Calculated properties

hybrid DFT (HSE06) predicts that C2 Li2 Mg1 N4 (No. 164) has a net magnetization of 0.00 μB per atom.
DFT (r2SCAN) gives Li2Mg2In (R-3m) a hyperbolic bandwidth of 0.00 eV, a chroma of 7, a perceptual lightness L* of 86, an a* of 1, a CIE 1976 colour parameter b* of -7 and a lowest plasma energy E_p over electric-field directions of 5.94 eV.
DFT (r2SCAN) predicts that cesium sodium actinium oxide (Cs4Na3Ac7O14) (No. 156) has a static dielectric constant κ of 16.7.
DFT (r2SCAN) gives lithium tantalum oxide (LiTaO2) (No. 194) a calculated band gap of 2.13 eV.